According to r²SCAN+rVV10, the ligand transfer F* + HCl → Cl* + HF, which hands Cl to a top Hf atom (originally bonded to 5 F and 1 O) on am-HfO2 with 6.7 F per nm² of surface (1.19 nm² supercell) (remark: one patch of a glass that a learned potential made; the surface is metastable, as it has a lower form) has an equilibrium length of the newly formed Cl-Hf bond in the optimized product structure of 2.35 Å.